Calculated properties

La4Ga3Ge in Pmm2 | r2SCAN (remark: the magnetic order is undecided) | magnetic moment per atom 0.18 μ_B/atom
Hf3C2O in C2/m | r2SCAN | magnetic moment per atom 0.00 μ_B/atom
tetragonal ZnNiGeO4 in P4122 | r2SCAN+U | magnetic moment per atom 0.00 μ_B/atom
orthorhombic BaAgIn4 in Cmcm | r2SCAN | magnetic moment per atom 0.00 μ_B/atom
In2AlAsSe3 in Cm | r2SCAN+rVV10 | magnetic moment per atom 0.00 μ_B/atom
CdSb2 in P-3m1 | r2SCAN+rVV10 | magnetic moment per atom 0.00 μ_B/atom
monoclinic ScOF in P21/c | r2SCAN | magnetic moment per atom 0.00 μ_B/atom
orthorhombic BaLaCu10 in Pmmm | r2SCAN | magnetic moment per atom 0.00 μ_B/atom